With r2SCAN, we obtain for an O atom (bonded to 2 In and 2 Zn; 3.28 Å from the defect) at an O vacancy (charge +2; the missing O was bonded to 1 In, 1 Ga and 1 Zn; nearest metals Ga at 1.8 Å, Zn at 2.1 Å, In at 2.4 Å, Zn at 3.3 Å and In at 3.4 Å) in amorphous indium gallium zinc oxide with an atomic ratio of In:Ga:Zn = 5:1:3 (remark: not checked against measurements; a learned potential made the glass; without the cell's charged background, about 0.2 eV higher per unit of positive charge; with the core hole its sign may differ) an initial-state O 1s binding-energy shift (relative to its element's mean in the defect-free film) of -0.18 eV and an initial-state O 1s binding-energy shift (relative to the same atom without the defect) of 0.14 eV. Calculations on an O atom (bonded to 1 In and 2 Ga; 2.72 Å from the defect) at an O vacancy with one H 2.5 Å away (charge -1; as H on metal; the missing O was bonded to 3 In; the metals nearest to the vacant site are In at 1.6 Å, In at 1.9 Å, In at 2.2 Å, Ga at 3.2 Å and In at 3.5 Å) in amorphous indium gallium oxide with an atomic In:Ga ratio of 1:1 with r2SCAN (remark: not checked against measurements; a learned potential made the glass; metals trap two of the electrons, and in HSE06 such forms are almost never as stable as charge +1; without the cell's charged background, about 0.2 eV higher per unit of positive charge; with the core hole its sign may differ) yield an initial-state O 1s binding-energy shift (relative to its element's mean in the defect-free film) of 0.48 eV and an initial-state O 1s binding-energy shift (relative to the same atom without the defect) of 0.10 eV. Calculations on an O atom (bonded to 1 In and 2 Zn; 2.61 Å from the defect) at interstitial H (charge -1; as H on metal; nearest metals Zn at 1.6 Å, In at 2.2 Å, Zn at 2.4 Å, Zn at 3.1 Å and In at 3.3 Å) in amorphous indium zinc oxide with an atomic In:Zn ratio of 1:2 with r2SCAN (remark: not checked against measurements; a learned potential made the glass; usually not the lowest form at this charge; without the cell's charged background, about 0.2 eV higher per unit of positive charge; with the core hole its sign may differ) yield an initial-state O 1s binding-energy shift (relative to its element's mean in the defect-free film) of -0.48 eV and an initial-state O 1s binding-energy shift (relative to the same atom without the defect) of -0.26 eV. With r2SCAN, we obtain for an O atom (bonded to 3 In and 1 Ga; to 2 In and 1 Ga without the defect; 2.43 Å from the defect) at interstitial H (charge -1; as H on metal; nearest metals Zn at 1.9 Å, Ga at 2.0 Å, In at 2.1 Å, In at 3.1 Å and In at 3.1 Å) in amorphous indium gallium zinc oxide with an atomic ratio of In:Ga:Zn = 10:1:1 (remark: not checked against measurements; a learned potential made the glass; usually not the lowest form at this charge; without the cell's charged background, about 0.2 eV higher per unit of positive charge; with the core hole its sign may differ) an initial-state O 1s binding-energy shift (relative to its element's mean in the defect-free film) of 0.14 eV and an initial-state O 1s binding-energy shift (relative to the same atom without the defect) of 0.12 eV.